Computed values

* dissociation of adsorbed CH₃CH₂I to adsorbed CH₃CHI and H on Mo(110) with 2.3 preadsorbed acetylacetonate ligands per nm², 1.75 nm² cell, acac: acetylacetonate: rev-vdW-DF2 (remark: this method missed its lab check on clean surfaces' barriers; the layer has a lower arrangement that the search missed) activation energy from the adsorbed reactant 0.98 eV
* amorphous In-Zn oxide (In:Zn = 5:1), O atom (bonded to 4 In; 2.96 Å from the defect) at an O vacancy (charge 0; the missing O was bonded to 3 In; nearest metals In at 1.7 Å, In at 1.8 Å, In at 2.1 Å, In at 3.5 Å and In at 3.8 Å): HSE06 on r2SCAN geometries (remark: such values missed their lab check; a learned potential made the glass; it may ionize in a larger cell) ¹⁷O NMR quadrupolar coupling parameter C_Q 2.44 MHz